Computed values

r2SCAN ΔSCF on r2SCAN+rVV10 geometries gives a Ti atom (in C9H21O3Ti; bonded to 3 O, and to Si of the surface) of the adsorbed product of the step Si-H* + Ti(OiPr)4 → Si-Ti(OiPr)3* + iPrOH on dimerized (100) surface of Si₀.₅Ge₀.₅ with (2×1) periodicity and one hydrogen atom adsorbed on each dimer atom (adsorption density 0.82 nm⁻²) (remark: not checked against measurements; one random arrangement of the alloy; the product may have lower forms; less sure for a transition metal in a compound) an initial-state part of the Ti 2p3/2 shift (relative to Ti bonded to 4 O in gaseous Ti(OiPr)4) of 0.73 eV.

r2SCAN ΔSCF on r2SCAN+rVV10 geometries gives a Ti atom (in C4H12O4Ti; bonded to 4 O, and to O of the surface) of reacted Ti(OMe)4 (turned into C4H13O5Ti (with OH from the slab, on Si)) on Si(100)-(2×1) with every dimer capped by one OH and one H, the OH groups aligned on one side of the row (adsorption density 0.85 nm⁻²) (remark: not checked against measurements; the surface is metastable, as it has a lower form; other products may be lower; less sure for a transition metal in a compound) an initial-state part of the Ti 2p3/2 shift (relative to Ti bonded to 4 O in gaseous Ti(OMe)4) of 0.88 eV.